Computed values

Crystal  Symmetry  Case  Method  Average DOS within approximately ±0.2 eV of the Fermi level [states/eV per atom]  Spin polarisation of the electronic states near the Fermi level [%]  Largest atomic spin magnetic moment [Bohr magnetons]
Fe2Sb3  R-3c  (10-11) surface, 7.8 Å film  AM05  0.954  -36.94  2.341